Computed values

Ba2 Fe1 Mn1 O6 in R-3m
functional: PBE+U
E_form: -2.29 eV per atom

F3 Li2 Rb1 in Cmc2_1
functional: DFT (r2SCAN)
density: 3.31 g/cc
energy above the lowest-energy combination of other phases: 9 meV atom⁻¹
E_coh per atom: 4.15 eV per atom

Br5 Mn4 P1 in C2/m
functional: r2SCAN+U+rVV10
density: 4.53 g/cc
energy above the lowest-energy combination of other phases: -57 meV atom⁻¹

I1 K3 S1 in Pm-3m
functional: r2SCAN+rVV10
average volume per atom: 41.9 Å3/atom

AuRhTeBr2 in P21/m
functional: r2SCAN+rVV10
calculated band gap: 1.09 eV

Gd1 In1 Pt4 in F-43m
functional: PBEsol, harmonic
lowest non-acoustic phonon frequency at Γ using the PBEsol functional (negative values denote imaginary modes): -34 cm^-1
PBEsol maximum zone-center phonon frequency without the nonanalytic term: 244 cm^-1
min ωph(q) over cell-doubling q (PBEsol, < 0 if imaginary): -38 cm^-1
PBEsol frequency of the most unstable phonon mode (negative, or 0 if no mode is unstable): -38 cm^-1
PBEsol highest phonon frequency ω_max: 244 cm^-1

Cs2 I4 Mn1 in P2_1/m
functional: r2SCAN+rVV10
density: 4.27 g/cc
energy above the lowest-energy combination of other phases: 3 meV atom⁻¹
E_coh per atom: 2.95 eV per atom

Fe3 N1 Pt1 in Pm-3m
functional: DFT (r2SCAN)
average volume per atom: 11.4 Å3/atom

Mn2V3O8 in C2/m
functional: r2SCAN+U
density: 4.55 g/cc
energy above the lowest-energy combination of other phases: 27 meV atom⁻¹

Co2TeO6 in P-31c
functional: r2SCAN+U
E_form: -1.13 eV per atom

C2 Nb3 Re4 Ti1 in P4mm, no spin
functional: DFT (r2SCAN)
E_form: -0.42 eV per atom

ZnMn2S3 in Cm
functional: r2SCAN+rVV10
highest magnetic moment on any atom: 4.16 Bohr magnetons
saturation magnetic polarisation Js: 0.00 T
magnetic energy difference ΔE = E_other − EFM (lowest-energy other order): -148 meV per magnetic atom

Al1 Cs1 O8 S2 in P-3m1
functional: hybrid DFT (HSE06)
calculated smallest valence-to-conduction band separation at the same k-point: 7.57 eV

Cs2 I6 Ni1 in P6_3mc
functional: r2SCAN+rVV10
density: 5.17 g/cc
energy above the lowest-energy combination of other phases: 73 meV atom⁻¹
E_coh per atom: 2.55 eV per atom

Pd1 S5 Si2 in Cm
functional: optB86b-vdW
average volume per atom: 21.8 Å3/atom

CaPb2TeO6 in R-3
functional: hybrid DFT (HSE06)
E_form: -1.53 eV per atom